Simulation summary

compound, space group, case, functional, DOS within ~0.4 eV of EF [states/eV per atom]
ordered TiSi0.75Ge0.25, "P2/m, #10", "As_Si center (site 1 of 3), doped with 8.33% arsenic", v2-sregTM, 0.576
ZrTi2N3, "P-3m1, #164", "O_N center (site 2 of 4), 1-in-24 replacement", DFT-r2SCAN, 0.382